Calculated properties

[DFT-PBEsol] SnWO₅ (space group #6), ε_biax = +1% in the (001) plane: longest distance from O to its first shell of neighbours = 2.152 Å, strain normal to the (001) plane = -0.137 %